We ran r2SCAN on Os migration by the interstitial mechanism in Ti2CN [I41/amd] (an ordered alloy) and found that its Bader charge of Os in the lowest-energy configuration is 0.16 e, its magnetic moment of Os in the lowest-energy state is 0 μ_B, its relaxation volume in the lowest-energy state is 26.3 Å3, its minimum Os-N distance in the ground state is 1.92 angstrom, its minimum Os-C distance in the ground state is 1.92 angstrom and its minimum Os-Ti distance in the ground state is 2.10 angstrom.
When Os migration by the interstitial mechanism in Ni3Si [Pm-3m] is calculated with r2SCAN, the Bader charge of Os in the lowest-energy configuration is -0.67 e, the magnetic moment of Os in the lowest-energy state is 0 μ_B, the relaxation volume in the lowest-energy state is 23.7 Å3, the minimum Os-Ni distance in the ground state is 2.47 angstrom and the minimum Os-Si distance in the ground state is 2.51 angstrom.
When Os on Si's site in Ni2Si [Pnma] is calculated with r2SCAN, the Os Bader charge is -0.28 e, the magnetic moment on the Os atom is 0.65 μ_B, the relaxation volume is 6.1 Å3, the shortest osmium-nickel distance is 2.41 angstrom and the shortest osmium-silicon distance is 2.67 angstrom.
When a single additional Os atom in RuSi [Pm-3m] (in a Ru site, the original Ru pushed off it) is calculated with r2SCAN, the Os Bader charge is -1.03 e, the magnetic moment on the Os atom is 0 μ_B, the relaxation volume is 28.0 Å3, the shortest osmium-silicon distance is 2.55 angstrom and the shortest osmium-ruthenium distance is 2.93 angstrom.
When an osmium dopant on a nitrogen site (Os_N) in Ta4N3 [I4/mmm] (NaCl-type lattice with ordered vacancies, most favourable of the nonequivalent sites) is calculated with r2SCAN, the Os Bader charge is -1.83 e, the magnetic moment on the Os atom is 0 μ_B, the relaxation volume is 17.4 Å3 and the shortest osmium-tantalum distance is 2.39 angstrom.